Calculated properties

Calculations on NH/Ir(111), clean surface (adsorbed without dissociation, 0.98/nm²) with r2SCAN+rVV10 yield a net Bader charge of the adsorbate of -0.56 e, a Δφ upon adsorption of -0.41 eV and an adsorbate spin magnetic moment from Hirshfeld partitioning (absolute value) of 0.00 μB.
With r2SCAN+rVV10, we obtain for Hf(NEtMe)4 adsorbed on hydroxylated α-Al2O3(0001), with 15.3 bridging OH per nm² (coverage 0.73 per nm², intact) a net Bader charge of the adsorbate of 0.04 e and a ΔE_vac on adsorption of -0.19 eV.
Calculations on CH2CCH adsorbate on the aluminum-terminated (001) face of θ-CuAl2 with rev-vdW-DF2 yield a net Bader charge of the adsorbate of -2.29 e, an adsorbate-induced work function change, one adsorbate per 1.46 nm² of -0.03 eV and an upper end of the adsorbate's harmonic vibrational spectrum of 2999 1/cm.
Calculations on acac adsorbed on Si-terminated NiSi2(111) (acac: acetylacetonate) with rev-vdW-DF2 yield a net Bader charge of the adsorbate of -1.07 e, an adsorbate-induced work function change, one adsorbate per 1.15 nm² of -1.09 eV and an upper end of the adsorbate's harmonic vibrational spectrum of 3103 1/cm.
With rev-vdW-DF2, we obtain for ring-closed C(C(CH2)(CH3))CHCHC(CH2)CHCH adsorbed on ruthenium (0001) a net Bader charge of the adsorbate of -0.77 e, an adsorbate-induced work function change, one adsorbate per 1.59 nm² of -0.97 eV and an upper end of the adsorbate's harmonic vibrational spectrum of 3087 1/cm.
Calculations on CH4 on free-standing monolayer MoS2 with 1/16 of the top-layer S atoms removed (adsorbed without dissociation, 0.72/nm²) with r2SCAN+rVV10 yield a net Bader charge of the adsorbate of -0.01 e and a ΔE_vac on adsorption of -0.01 eV.
Calculations on adsorbed PF2 on Al/Rh-terminated RhAl(110) with rev-vdW-DF2 yield a net Bader charge of the adsorbate of -0.14 e, an adsorbate-induced work function change, one adsorbate per 1.01 nm² of 0.24 eV and an upper end of the adsorbate's harmonic vibrational spectrum of 779 1/cm.
With rev-vdW-DF2, we obtain for Si2H6 on Ni/Si-terminated NiSi(111) with 2.6 preadsorbed Si atoms per nm² (periodic surface cell of 1.16 square nanometres) a net Bader charge of the adsorbate of -0.04 e, a work function shift upon adsorption of -0.07 eV and an upper end of the adsorbate's harmonic vibrational spectrum of 2152 1/cm.